First-principles data

TM run on OsBeSi [No. 107] (remark: doubtful) finished: directionally averaged hole effective mass (harmonic mean) = 0.320 mₑ
TASK run on Na3AuO [Pm-3m] finished: directionally averaged hole effective mass (harmonic mean) = 1.059 mₑ
r2SCAN run on ordered ZnTe0.25Se0.75 [No. 8] (remark: doubtful: this method may have relaxed the cell to another structure than the given one) finished: directionally averaged hole effective mass (harmonic mean) = 0.437 mₑ, G_Hill = 11.08 GPa, Young's modulus E in the Hill approximation = 27.56 GPa, maximum zone-centre phonon frequency ω_max of the modelled cell = 247.4 cm^-1, excess enthalpy over a mechanical mixture of I4/m ZnSe and I4/m ZnTe = 11.04 meV/atom
PBEsol run on Zn2RbCsAs2 [No. 164] finished: directionally averaged hole effective mass (harmonic mean) = 0.072 mₑ, G_Hill = 23.10 GPa, Young's modulus E in the Hill approximation = 56.54 GPa, second-order elastic constant C11 = 91.63 GPa, second-order elastic constant C12 = 27.56 GPa